DFT results

Crystal & System & Functional & Remark & Initial-state O 1s binding-energy shift (relative to its element's mean in the defect-free film) [eV] & Initial-state O 1s binding-energy shift (relative to the same atom without the defect) [eV] \\
\hline
amorphous oxide of Ga and Zn in the atomic ratio 2:1 & O atom (bonded to 3 Ga and 1 Zn; to 2 Ga and 1 Zn without the defect; 2.39 Å from the defect) at an O vacancy holding two H (charge 0; as two H on metals; the missing O was bonded to 2 Ga and 2 Zn; nearest metals Zn at 1.7 Å, Ga at 2.0 Å, Ga at 2.2 Å, Zn at 2.4 Å and Zn at 3.5 Å) & r²SCAN & not checked against measurements; a learned potential made the glass; with the core hole its sign may differ & 0.33 & 0.07 \\
amorphous Ga2O3 & O atom (bonded to 3 Ga; 2.92 Å from the defect) at an O vacancy holding one H (charge -1; as H on metal; the missing O was bonded to 3 Ga; nearest metals Ga at 1.5 Å, Ga at 1.8 Å, Ga at 2.2 Å, Ga at 3.3 Å and Ga at 3.4 Å) & r²SCAN & not checked against measurements; a learned potential made the glass; metals trap two of the electrons; without the cell's charged background, about 0.2 eV higher per unit of positive charge; with the core hole its sign may differ & 0.07 & -0.27 \\